formula; symmetry; system; method; workfunction [eV]
(0001) Sn₂Te₂Se surface; R-3m; -; r²SCAN; 4.90
(001) AuMo₂Ti surface; P4₂/mmc; -; r²SCAN; 4.10
HfTa2C2; R-3m; (01-18) surface; r²SCAN; 3.56
(110) AlBeCo₂ surface; Fm-3m; no spin; PBEsol; 4.89
(110) GaAgLu₂ surface; Fm-3m; -; r²SCAN; 3.79
(02-21) CoFe₃Sc₂ surface; R-3m; -; r²SCAN; 3.68
(210) TcP surface; Pnma; -; r²SCAN; 4.64
(012) Al₇CuZr₄ surface; P2/m; -; r²SCAN; 4.03